An In_Hf-Lu_Hf pair in monoclinic HfO2 (space group P21/c, monoclinic) was studied in HSE06, where its association energy for E_F = E_v + E_g/2 (positive means attraction) equals -0.16 eV and its association energy for n-type limit, E_F = E_c (positive means attraction) equals -0.16 eV. Within HSE06, a v_Si-O_i pair in 4H-SiC (remark: v_Si–O_i can rearrange into a lower defect; v_Si can rearrange into a lower defect) is found to have an association energy for p-type limit, E_F = E_v (positive means attraction) of 3.67 eV. Within HSE06, a C_Si-Na_i pair in α-quartz SiO2 (space group P3221, trigonal) (remark: the host may rearrange around C_Si–Na_i(-1); C_Si–Na_i can rearrange into a lower defect; the host may rearrange around Na_i(-1)) is found to have an association energy for C_Si^0 + Na_i^1- ⇌ (C_Si–Na_i)^1- (positive means attraction) of 1.95 eV. Within HSE06, an Al_Zr-Sr_Zr pair in monoclinic ZrO2 (space group P21/c, monoclinic) is found to have an association energy for E_F = E_v + E_g/2 (positive means attraction) of 0.24 eV and an association energy for n-type limit, E_F = E_c (positive means attraction) of 0.24 eV. An As_Ge-N_O pair in rutile GeO2 (space group P42/mnm, tetragonal) was studied in HSE06, where its association energy for E_F = E_v + E_g/2 (positive means attraction) equals 0.51 eV, its association energy for n-type limit, E_F = E_c (positive means attraction) equals 0.62 eV and its association energy for neutral defects (positive means attraction) equals 2.38 eV. Within HSE06, a H_i-H_i pair in InGaZnO4 (space group P2/m, monoclinic) (alloy with ordered site occupancy) is found to have an association energy for H_i^1+ + H_i^1+ ⇌ (H_i–H_i)^2+ (positive means attraction) of -0.26 eV. Within r²SCAN, La on Hf's site next to La on Hf's site in HfZrO4 (space group Pc) (an ordered alloy) (remark: the host may rearrange around La_Hf–La_Hf(+2); La_Hf–La_Hf can rearrange into a lower defect; the host may rearrange around La_Hf(+1)) is found to have an association energy for La_Hf^1+ + La_Hf^1+ ⇌ (La_Hf–La_Hf)^2+ (positive means attraction) of -0.06 eV. A Cl_O-F_O pair in ZnO was studied in PBE0, where its association energy for Cl_O^1+ + F_O^1+ ⇌ (Cl_O–F_O)^2+ (positive means attraction) equals -0.45 eV. Within HSE06, a N_i-N_i pair in AlN (remark: the host may rearrange around N_i–N_i(-4); N_i–N_i(-4) may not be converged) is found to have an association energy for N_i^3- + N_i^1- ⇌ (N_i–N_i)^4- (positive means attraction) of -0.21 eV. Cd on Ga's site next to interstitial Be in wurtzite GaN (space group P63mc) was studied in HSE06, where its association energy for Cd_Ga^1- + Be_i^2+ ⇌ (Cd_Ga–Be_i)^1+ (positive means attraction) equals 1.37 eV. A F_O-Zr_Al pair in alpha-Al2O3 was studied in r²SCAN, where its association energy for F_O^1+ + Zr_Al^1+ ⇌ (F_O–Zr_Al)^2+ (positive means attraction) equals -0.48 eV, its association energy for F_O^1+ + Zr_Al^0 ⇌ (F_O–Zr_Al)^1+ (positive means attraction) equals 0.23 eV, its association energy for F_O^1+ + Zr_Al^1- ⇌ (F_O–Zr_Al)^0 (positive means attraction) equals 1.11 eV, its association energy for F_O^1- + Zr_Al^0 ⇌ (F_O–Zr_Al)^1- (positive means attraction) equals 2.27 eV and its association energy for F_O^1- + Zr_Al^1- ⇌ (F_O–Zr_Al)^2- (positive means attraction) equals 2.48 eV. Within HSE06, Al on Ti's site next to a vacancy of O in anatase TiO2 (space group I41/amd) is found to have an association energy for Al_Ti^0 + v_O^2+ ⇌ (Al_Ti–v_O)^2+ (positive means attraction) of 0.27 eV and an association energy for Al_Ti^1- + v_O^2+ ⇌ (Al_Ti–v_O)^1+ (positive means attraction) of 0.44 eV.